DFT results

model SiOCH (amorphous SiO2, methylated, Si-CH3: 2.8/nm², OH: 1.4/nm²) after the step MoCl5 + O-H* → O-MoCl4* + HCl, H2 adsorbed, 1.45 nm² cell | transition-state theory on rev-vdW-DF2//r²SCAN+rVV10 (remark: not checked against measurements; one patch of a glass that a learned potential made; the reference surface relaxed to a lower form; the slab may have a lower form) | log10 of the rate constant of molecular desorption in s⁻¹ (150 °C): 12.4 | log10 of the rate constant of molecular desorption in s⁻¹ (250 °C): 12.3 | log10 of the rate constant of molecular desorption in s⁻¹ (350 °C): 12.2 | log10 of the rate constant of molecular desorption in s⁻¹ (450 °C): 12.1
the aqueous oxidation of the Si-Si bond of SiH2(OH)-Si(GeH3)3 (a cluster model of SiGe) by HO2⁻, 3 further explicit waters, etchant at 1 mol/L, multistep oxidation | LC-ωPBE-D3(BJ)/SMD//B3LYP-D4 (remark: this method missed its lab check; the change with temperature is unreliable) | log10 of the Eyring rate per bond in s⁻¹ (80 °C, 1 mol/L of etchant): 6.1
bare Ru(0001), reaction Ru(EtCp)2 → C14H17Ru* + H* (by C-H scission; Ru(EtCp)2 = bis(ethylcyclopentadienyl)ruthenium) at a full inhibitor layer of diethyl sulfide (bound by Et2S → C2H5S* + C2H5*; 2.5 per nm²), 1.57 nm² cell, gas at 10 Pa | transition-state theory on rev-vdW-DF2//r²SCAN+rVV10 (remark: not checked against measurements; an unconfirmed saddle; the inhibitors move aside, over an unknown barrier; with estimated vibrations) | Arrhenius activation energy of the reaction from the adsorbed state (250 °C): 1.24 eV | log10 of the rate constant of the reaction from the adsorbed state in s⁻¹ (250 °C): 0.9 | log10 of the reverse rate constant in s⁻¹ (250 °C): 10.2 | log10 of the reaction probability per collision (250 °C): -11.6
wurtzite Al0.67Sc0.33N carrying Ca on the cation sublattice at 4.17% site occupancy and O on the anion sublattice at 4.17% site occupancy, stress-free, one quasi-random Al30Sc16Ca2N46O2 cell, single domain | DFT (PBEsol) (remark: not checked against measurements) | elastic constant C11: 281 GPa | elastic constant C12: 152 GPa | elastic constant C13: 129 GPa | elastic constant C33: 160 GPa | elastic constant C44: 99 GPa
the gas-phase dissociation OAc⁺ (rearranged) → CH3CO + O⁺, parent molecule: the neutral radical of the acetato ligand | ωB97M-V//ωB97X-D3(BJ) (remark: not checked against measurements) | dissociation energy at 0 K: 10.55 eV
a-InZnO (In:Zn = 2:1), In atom (with a share of the trapped electrons; neighbours O at 2.15, 2.18 and 2.36 Å; H at 1.99 Å; nearest metal Zn at 2.87 Å; 1.85 Å from the defect) at an O vacancy holding one H (charge -1; as H on metal; the missing O was bonded to 3 In and 1 Zn; nearest metals In at 1.8 Å, In at 2.0 Å, Zn at 2.1 Å, In at 3.2 Å and In at 3.4 Å) | HSE06 on r²SCAN geometries (remark: such values missed their lab check, which had only other elements; a learned potential made the glass; it may ionize in a larger cell; metals trap two of the electrons, and in HSE06 such forms are almost never as stable as charge +1; includes a lasting rearrangement of the glass; the sign means little, as η is near 1) | quadrupole coupling C_Q of ¹¹⁵In: -188 MHz | field-gradient asymmetry η: 0.92
dissociation of adsorbed CF3C(O)2CHC(O)CF2O into adsorbed CF3C(O)2CHC(O)CFO and F on Cu(111) | rev-vdW-DF2 (remark: not checked against measurements) | reaction energy (each species adsorbed separately): -0.57 eV
a 2-atom Al cluster on θ-TaN(0001), with a full layer of NH in the places of the next N, lowest form found, unreacted with the surface | RPBE (remark: the same calculation in r2SCAN+rVV10 missed its lab check; an idealized termination) | binding energy per atom against isolated adatoms (positive if bound): -0.33 eV | energy to detach one atom as an isolated adatom: -0.67 eV | energy per atom relative to the bulk metal: 0.53 eV | binding energy per atom against free atoms (positive if bound): 2.63 eV